Simulation summary

When one H2 molecule in PSG with a cation fraction P/(P + Si) of 1/9 (model Si$_{32}$P$_4$O$_{74}$) (bottleneck in one glass cell, saddle-point geometry, ring composition 9 Si + 1 P + 10 O, center-to-nearest-atom distance 2.29 Å in the unperturbed host, shortest contact r(H···O) = 2.24 Å) is calculated with r2SCAN+rVV10 (remark: the glass is a bond-switching model), the Bader charge of the molecule is 0.00 e, the bond length in the molecule is 0.741 Å, the largest displacement of an atom of the glass is 0.25 Å and the strain energy of the glass is 0.09 eV. We ran r2SCAN+rVV10 on one H2 molecule in amorphous Al2SiO5 (at one cell's lowest site, centred 2.57 Å from the nearest atom of the undisturbed glass, closest contact H to O 2.38 Å, at rest) (remark: a learned potential made the glass) and found that its Bader charge of the molecule is 0.00 e, its bond length in the molecule is 0.745 Å, its largest displacement of an atom of the glass is 0.06 Å and its strain energy of the glass is 0.02 eV.